r2SCAN run on 2H-AlN, (V_N–Si_Al) defect complex, most stable configuration of each charge state (remark: not checked against measurements) finished: lowest principal value of the elastic dipole (positive if it expands the crystal) (charge +1, Fermi level at the valence band top) = -9.9 eV, middle principal value of the elastic dipole (positive if it expands the crystal) (charge +1, Fermi level at the valence band top) = -3.9 eV, highest principal value of the elastic dipole (positive if it expands the crystal) (charge +1, Fermi level at the valence band top) = 4.2 eV
HSE06 run on GaInO4Zn in P2/m, #10, (W_In–N_O) defect complex, ordered cations, ground-state configuration in each charge state (remark: the supercell may bias an open shell's anisotropy; not checked against measurements) finished: lowest principal value of the elastic dipole (positive if it expands the crystal) (charge +1, Fermi level at the valence band top) = -4.0 eV, middle principal value of the elastic dipole (positive if it expands the crystal) (charge +1, Fermi level at the valence band top) = -3.9 eV, highest principal value of the elastic dipole (positive if it expands the crystal) (charge +1, Fermi level at the valence band top) = 5.0 eV
HSE06 run on HfO4Zr in Pc, #7, (H_i–H_i) defect complex, ordered alloy, lowest-energy configuration for each charge state (remark: not checked against measurements) finished: lowest principal value of the elastic dipole (positive if it expands the crystal) (charge -2, Fermi level at the valence band top) = -2.9 eV, middle principal value of the elastic dipole (positive if it expands the crystal) (charge -2, Fermi level at the valence band top) = 9.8 eV, highest principal value of the elastic dipole (positive if it expands the crystal) (charge -2, Fermi level at the valence band top) = 18.1 eV
DD-r²SCAN run on β-Ga2O3 in C2/m, Sn on Ga's site next to a vacancy of O, in its lowest form at each charge (remark: not checked against measurements) finished: lowest principal value of the elastic dipole (positive if it expands the crystal) (charge +1, Fermi level at the valence band top) = 0.4 eV, middle principal value of the elastic dipole (positive if it expands the crystal) (charge +1, Fermi level at the valence band top) = 1.9 eV, highest principal value of the elastic dipole (positive if it expands the crystal) (charge +1, Fermi level at the valence band top) = 5.7 eV